Computed values

According to DFT (r2SCAN), intermetallic HfZr₂Co (Pnma) has a width of hyperbolic range of 0.00 eV and a mean interband ε2 from 800 to 2500 nm of 50.